{"compound": "Cr3CN", "space_group": "Cmcm", "method": "DFT-PBEsol", "formation enthalpy [eV per atom]": -0.40}
{"compound": "InGaNSb", "space_group": "Pmn2_1", "system": "substitutional Si impurity at the N site (Si_N), substitution level 1/8", "method": "DFT-HSE06", "remark": "doubtful: it includes the strain energy of another functional's geometry", "substitution energy E_sub [eV]": -0.22}
{"compound": "mercuric selenide (HgSe)", "space_group": "Pnma", "system": "2D slab, 1-layer", "method": "r2SCAN+D3(BJ)", "remark": "doubtful: it relaxed to a cell whose proportions differ from the given one's by over 8%", "harmonic mean of the directional hole effective masses [m_0]": 0.316}
{"compound": "B6N3P2As", "space_group": "P3m1", "method": "MN12-SX", "mean density of states in a window of roughly ±0.4 eV centred on EF [states/eV per atom]": 0.015}
{"compound": "ordered Cd0.25Hg0.25Zn0.5Te", "space_group": "Amm2", "system": "neutral Te self-interstitial (Te_i), 32-atom host supercell, chemical potentials taken from the elemental phases", "method": "DFT-PBEsol", "formation enthalpy [eV]": 1.96}
{"compound": "(101) Ba5Mg4Ga surface", "space_group": "P4/mmm", "system": "8.1 Å slab", "method": "DFT-PBEsol", "WF [eV]": 2.69}
{"compound": "Ti6Bi2P", "space_group": "P-62m", "method": "DFT-PBEsol", "average volume per atom [Å3/atom]": 17.7}
{"compound": "(010) AuCu4 surface", "space_group": "Immm", "system": "7.1 Å slab", "method": "DFT-r2SCAN", "WF [eV]": 4.48}